| Crystal | System | Functional | Shortest distance from the molecule's H to the surface's Ru [angstrom] | Ta height of the precursor above the pristine layer's top heavy atom [angstrom] | Total Bader charge of the adsorbed molecule [e] |
|---|---|---|---|---|---|
| bare Ru(0001) | pentakis(dimethylamido)tantalum adsorbed on a full inhibitor layer of acetylacetone (enol) (bound by Hacac → C5H7O2* + ½ H2; 2.5 per nm²), less one molecule per cell,, 1.57 nm² cell | r²SCAN+rVV10 | 2.90 | 3.0 | 0.01 |